Computed values

* Si, complex formed by Ge on a lattice site and N on a lattice site, total spin moment of 1 μB in the 0 charge state and 0 μB in the -1 charge state: DD-r²SCAN (remark: such values missed their lab check) full width at half maximum of the emission band at 0 K for hole capture at charge -1 0.18 eV
* baddeleyite-type HfO2, complex formed by Y on the Hf site and interstitial H, N↑ − N↓ equivalent to 1 μB at q = -1 and 0 μB at q = -2, higher-lying local minimum at q = -1: HSE06 (remark: one charge is never the lowest (negative U); the pair isn't bound at some charges; the host also self-traps holes; such values missed their lab check) full width at half maximum of the emission band at 0 K for hole capture at charge -2 0.53 eV
* HfZrO4 [#7], complex formed by Mg on the Hf site and a vacant O site, at an O site coordinated by 2 Hf and 1 Zr (mean distance 2.11 Å), magnetic moment 0 μB in charge state 0 and 1 μB in charge state -1: r²SCAN (remark: the host also self-traps holes; such values missed their lab check) full width at half maximum of the emission band at 0 K for hole capture at charge -1 0.51 eV
* anatase (TiO2), Ni on the Ti site, total spin moment of 1 μB in the -1 charge state and 2 μB in the -2 charge state: HSE06 (remark: a lower electronic state was found; such values missed their lab check) free-to-bound emission linewidth at 0 K (electron capture in charge state -1) 0.63 eV
* 3C-SiC [#216], Be on the Si site, total spin moment of 1 μB in the -1 charge state and 0 μB in the -2 charge state: HSE06 (remark: such values missed their lab check) full width at half maximum of the emission band at 0 K for hole capture at charge -2 0.39 eV
* GaN, complex formed by Mg on the Ga site and a vacant N site, total spin moment of 0 μB in the +2 charge state and 1 μB in the +1 charge state: r²SCAN (remark: one charge is never the lowest (negative U); such values missed their lab check) free-to-bound emission linewidth at 0 K (electron capture in charge state +2) 0.41 eV
* beta-Si3N4 [P63/m], P on Si's site next to P on Si's site, net spin 1 μB at charge +1 and 0 μB at charge 0, in a metastable form at charge 0: r²SCAN (remark: one charge is never the lowest (negative U); such values missed their lab check) free-to-bound emission linewidth at 0 K (electron capture in charge state +1) 0.55 eV, full width at half maximum of the emission band at 0 K for hole capture at charge 0 0.60 eV
* GaP, Os on the Ga site, total spin moment of 2 μB in the -1 charge state and 3 μB in the -2 charge state: HSE06 (remark: the spin is unsure; such values missed their lab check) full width at half maximum of the emission band at 0 K for hole capture at charge -2 0.14 eV
* cubic diamond (C), Sn–vacancy pair, total spin moment of 1 μB in the -1 charge state and 0 μB in the -2 charge state: HISS (remark: such values missed their lab check) free-to-bound emission linewidth at 0 K (electron capture in charge state -1) 0.16 eV, full width at half maximum of the emission band at 0 K for hole capture at charge -2 0.15 eV
* wurtzite AlN [P63mc], Mo on Al's site, net spin 0 μB at charge +3 and 1 μB at charge +2: HSE06 (remark: such values missed their lab check) free-to-bound emission linewidth at 0 K (electron capture in charge state +3) 0.56 eV
* monoclinic ZrO2 [P21/c], C on O's site, on the O site with 3 Zr neighbours at a mean 2.09 Å, net spin 0 μB at charge +4 and 1 μB at charge +3: r²SCAN (remark: it has rearranged away from the named sites; such values missed their lab check) free-to-bound emission linewidth at 0 K (electron capture in charge state +4) 0.54 eV
* hexagonal BN, Mg on the B site, total spin moment of 1 μB in the 0 charge state and 0 μB in the -1 charge state: HSE06 (remark: it has rearranged away from the named sites; such values missed their lab check) free-to-bound emission linewidth at 0 K (electron capture in charge state 0) 0.48 eV, full width at half maximum of the emission band at 0 K for hole capture at charge -1 0.42 eV
* zinc-blende GaAs [F-43m], Au on Ga's site, net spin 1 μB at charge -1 and 0 μB at charge -2: DD-r²SCAN (remark: such values missed their lab check) free-to-bound emission linewidth at 0 K (electron capture in charge state -1) 0.10 eV, full width at half maximum of the emission band at 0 K for hole capture at charge -2 0.10 eV
* corundum (Al2O3), Bi on the Al site, total spin moment of 0 μB in the +2 charge state and 1 μB in the +1 charge state: r²SCAN (remark: such values missed their lab check) free-to-bound emission linewidth at 0 K (electron capture in charge state +2) 0.68 eV
* bixbyite In2O3 [Ia-3], interstitial H next to interstitial O, net spin 1 μB at charge 0 and 0 μB at charge -1: HISS (remark: one charge is never the lowest (negative U); the host also self-traps holes; such values missed their lab check) full width at half maximum of the emission band at 0 K for hole capture at charge -1 0.44 eV